TbCu2Al (space group Fm-3m)
functional: DFT-r2SCAN
K0: 103 GPa

CuSc6N4 (copper scandium nitride) (space group I4/mmm)
functional: DFT-r2SCAN
volume: 13 Å3/atom

InGa2Ta3N8 (indium gallium tantalum nitride) (space group P4_332), no spin
functional: r²SCANh
calculated VBM–CBM gap: 1.4 eV

Cs4CuCdSnSb (space group Pmma), temperature: 300
functional: Boltzmann equation in PET-MAD, on a structure that the potential relaxed and DFT didn't
mean relative phonon linewidth at 300 K (BTE, machine-learning potential): 5.27 %